Simulation summary

DFT-PBEsol gives cubic Ti<sub>2</sub>CaSrO<sub>6</sub> (space group Fm-3m) (remark: doubtful) an orientationally averaged effective hole mass (harmonic average) of 1.124 m_e.
LAK predicts that InC (space group P63mc) has a calculated band-gap energy of 0.0 eV.
rev-vdW-DF2 gives h-boron nitride (space group P6<sub>3</sub>/mmc) (+1.5% strain applied along the [0001] axis) a unit-cell parameter a of 2.510 Å, a unit-cell edge length c of 6.646 Å, a crystal density of 2.273 g/cc, an average nearest-neighbour interatomic distance of 1.449 Å, a shortest N–X distance (X in the first shell) of 1.449 Å and a distance from nitrogen to the furthest atom in its first coordination sphere of 1.449 Å. In experiments on unstrained BN (h-BN, P63/mmc), the density is 2.27 g/cm³. In experiments on unstrained BN (hexagonal B12, P63/mmc), a = 2.52, c = 6.7 Å.
CHGNet 0.3.0 (machine-learned potential) predicts that cubic Cu<sub>3</sub>Pt (space group Pm-3m) (remark: without LO-TO splitting) has a top zone-centre optical mode of 182 1/cm.
PBE+D3(BJ) gives TaPtSe4 (space group P2/m) a volume of 22 Å^3/atom.
DFT-HSE06 gives Sr2CrSnO6 (space group Fm-3m) a maximum spin magnetic moment on a single atom of 2.218 μB.
DFT-PBEsol predicts that trigonal AlGa<sub>2</sub>As<sub>3</sub> (space group P3m1) (+2.4% (0001) biaxial strain) has a unit-cell parameter a of 4.119 Å, a unit-cell edge length c of 9.732 Å, a crystal density of 4.542 g/cc, an average nearest-neighbour interatomic distance of 2.467 Å, a shortest Ga–X distance (X in the first shell) of 2.464 Å and a distance from gallium to the furthest atom in its first coordination sphere of 2.505 Å.
PET-OMat-S (machine-learned potential) gives ZrTi2CrC4 (space group C2/m) a shear modulus (VRH average) of 145.8 GPa, a Hill Young's modulus E<sub>H</sub> of 360.2 GPa, a ν<sub>H</sub> of 0.236, a speed of sound (longitudinal, polycrystalline) of 8.627 km s⁻¹, a v<sub>t</sub> (polycrystal) of 5.074 km s⁻¹ and a Θ<sub>D</sub> (elastic) of 764.0 K.
DFT-PBEsol predicts that YGaAl2N4 (space group P-42m) (+0.5% uniaxial strain along [001]) has an orientationally averaged effective hole mass (harmonic average) of 1.536 m_e, a strain-induced change in total energy of 0.095 meV atom⁻¹ and a σ<sub>uniaxial</sub> (tensile > 0) of 0.568 GPa.
PBE+D3(BJ) predicts that trigonal MoWSe<sub>2</sub>Te<sub>2</sub> (space group P3m1) has a volume of 22 Å^3/atom.
DFT-PBE predicts that Sr2TiSnO6 (space group Fm-3m) has a heat of formation of -2.6 eV per atom.
MACE-MPA-0 (machine-learned potential) predicts that rhombohedral CuHP<sub>2</sub>O<sub>6</sub> (space group R32) (remark: without LO-TO splitting) has a top zone-centre optical mode of 1222 1/cm.